a-InGaZnO₄ (low density, 5.24 g/cc), metal with a share of the trapped electrons at interstitial H (charge -1; with two electrons trapped on metals)
functional: r²SCAN ΔSCF
remark: not checked against measurements; a learned potential made the glass; without the cell's charged background, about 0.2 eV higher per unit of positive charge; some sites may ionize in a larger cell; most sites include a lasting rearrangement of the glass; most sites are probably less stable than at charge +1
average Zn 2p chemical shift at 5 zinc sites from the mean zinc binding energy in the defect-free film: 0.16 eV
ΔEB(Zn 2p) relative to the Zn average in the defect-free film (minimum of 5 Zn sites): -0.19 eV
Zn 2p core-level binding energy shift relative to the Zn average in the defect-free film (maximum over 5 sites where the atom is Zn): 0.64 eV

the reaction cyclo[C(CF3)CHC(CF3)OSiHO]* → cyclo[C(CF3)CHC(CF3)OSiO]* + H* on Ir(111)
functional: r²SCAN+rVV10//rev-vdW-DF2
remark: the same calculation in rev-vdW-DF2 missed its lab check; the saddle is mainly another motion than the bond's breaking
activation energy from the adsorbed reactant: 0.84 eV